r2SCAN predicts that CuCaSrSF3 in P4/nmm, tetragonal has a ρ_calc of 4.30 g cm⁻³, an energy above the convex hull of competing phases of 38 meV/atom and a crystal binding energy relative to isolated atoms of 5.01 eV atom⁻¹.
r2SCAN gives AlScCa3SiS8 in P2_1/c, monoclinic a modulus of rigidity of 19 GPa and a tensile modulus of 50 GPa.
r2SCAN gives the (112) surface plane of Cu2NiTi in I4/mmm, tetragonal (NM calculation) a work function of 4.74 eV.
optB86b-vdW gives the (0001) surface plane of MoTaTe2S2 in R-3m, rhombohedral a work function of 6.13 eV.